diffusion of the interstitial H along the coincidence interface of RuAl(110) with N-terminated TiN(111), matched at 13:21 surface cells, rotated by 11.3°, TiN strained by 1.7% and -1.2% by GGA-PBEsol (remark: the same calculation in r2SCAN missed its lab check; an idealized interface) → E<sub>segr</sub> vs the same defect in bulk RuAl (<0 = bound) -0.24 eV
diffusion of the pair of substitutional Ag and a vacancy on Ru sites along the Σ5 (310)[001] symmetric tilt grain boundary in CsCl-type RuAl by RPBE (remark: not checked against measurements) → E<sub>segr</sub> vs the same defect in bulk RuAl (<0 = bound) -1.34 eV